monoclinic HfO2 in P21/c, interstitial N, charge -1, on the O site with 3 Hf at 2.04 to 2.14 Å by r2SCAN meta-GGA (remark: such values missed their lab check) -> initial-state O 1s binding-energy shift from the perfect crystal (one atom 3.1 Å from the defect's centre) -0.20 eV, initial-state O 1s binding-energy shift from the perfect crystal (one atom 3.2 Å from the defect's centre) -0.12 eV, initial-state O 1s binding-energy shift from the perfect crystal (one atom 3.3 Å from the defect's centre) -0.20 eV, initial-state O 1s binding-energy shift from the perfect crystal (one atom 3.5 Å from the defect's centre) -0.38 eV, initial-state O 1s binding-energy shift from the perfect crystal (one atom 3.6 Å from the defect's centre) -0.30 eV, initial-state O 1s binding-energy shift from the perfect crystal (one atom 4.3 Å from the defect's centre) -0.32 eV
α-quartz SiO$_2$, Ir$_{\mathrm{Si}}$, charge +1 by r2SCAN meta-GGA (remark: such values missed their lab check) -> initial-state O 1s binding-energy shift from the perfect crystal (one atom 3.5 Å from the defect's centre) 0.81 eV, initial-state O 1s binding-energy shift from the perfect crystal (one atom 3.6 Å from the defect's centre, the lower in value of 2 sorts there) 0.70 eV, initial-state O 1s binding-energy shift from the perfect crystal (one atom 3.6 Å from the defect's centre, the higher in value of 2 sorts there) 1.09 eV, initial-state O 1s binding-energy shift from the perfect crystal (one atom 3.7 Å from the defect's centre) 0.72 eV, initial-state O 1s binding-energy shift from the perfect crystal (one atom 3.9 Å from the defect's centre) 1.07 eV